Computed values

NaZnMoO<sub>4</sub>(OH) in Pnma, (110) facet | r2SCAN+rVV10 | surface formation energy 0.64 J m-2
BaSnIr<sub>2</sub>O<sub>6</sub> (001) in C2/m | r2SCAN meta-GGA (remark: may be polar) | surface formation energy 1.18 J m-2
AgCu<sub>2</sub>PSe<sub>4</sub> (001) in I-42m | r2SCAN meta-GGA (remark: may be polar) | surface formation energy 0.64 J m-2
LiLaMg2 in F-43m, (310) surface | r2SCAN meta-GGA | surface formation energy 0.89 J m-2
Fe<sub>8</sub>Co<sub>3</sub>Cu (100) in P4/mmm | r2SCAN meta-GGA | surface formation energy 2.46 J m-2
ReRuAl (100) in P4mm | DFT (PBEsol) | surface formation energy 3.14 J m-2
Mg4P6N12Te in P63mc, (11-20) surface | r2SCAN meta-GGA (remark: may be polar) | surface formation energy 1.27 J m-2
Cd<sub>5</sub>P<sub>2</sub>I<sub>4</sub> (010) in Cm | r2SCAN+rVV10 | surface formation energy 0.35 J m-2